DFT results

Within r2SCAN, Mo Σ7 (321)[-111] symmetric tilt GB (bcc) containing C (one solute per 0.93 nm² of boundary area) (remark: this method missed its lab check) is found to have a segregation energy from an interstitial site in bulk Mo (negative if bound) (most stable site) of -1.85 eV.
Within PBEsol, O at the coincidence interface of Mo(110) with TiN(001) (one solute atom per 0.84 nm², matched at 12:10 surface cells, rotated by 26.2°, TiN strained by -1.9% and -4.1%) (remark: not checked against measurements; an idealized interface, with no sites tried inside the TiN) is found to have a segregation energy from an interstitial site in bulk Mo (negative if bound) (most stable site) of -2.67 eV.